Computed values

Formula, Case, Method, Mean basal-plane Born effective charge of Zn (⊥ c) [e], Mean Z*_33 of Zn (3 ∥ c) [e], Mean basal-plane Born effective charge of Mg (⊥ c) [e], Mean Z*_33 of Mg (3 ∥ c) [e], Mean basal-plane Born effective charge of La (⊥ c) [e], Mean Z*_33 of La (3 ∥ c) [e]
wurtzite Zn0.67Mg0.33O:La with 4.17% cation-site substitution and 2.08% of cation sites vacant for charge compensation, "0 GPa, Zn29Mg16La2O48 quasirandom supercell, single configuration", r2SCAN+rVV10, 2.02, 2.05, 1.89, 1.99, 3.82, 4.04